According to DFT-PBEsol, sigma-9 (114)[1-10] symmetric tilt grain boundary in bcc Mo containing Au (one segregated atom for every 0.84 nm² of boundary) (remark: the same calculation in r2SCAN missed its lab check) has a segregation energy from a substitutional site in bulk Mo (negative if bound) (most stable site) of -1.27 eV.